Computed values

Ta2TiMoP4 in Pmm2 by SCAN (remark: doubtful: it includes the strain energy of another functional's geometry) -> formation energy from the elements -0.93 eV/atom